Calculated properties

Formula  Space group  Method  Remark  Formation energy [eV per atom]
Sn3PbSSeTe2  I4mm  r2SCAN meta-GGA  doubtful: it includes the strain energy of another functional's geometry  -0.35
Cd4MgS8Zn3  P3m1  HSE06 hybrid DFT  doubtful: it includes the strain energy of another functional's geometry  -0.89
Cd2OSe  I-42d  GGA-PBEsol  -  -0.75
Al2Ga2S2SeTe3  P1  MS2  doubtful: it includes the strain energy of another functional's geometry  -0.63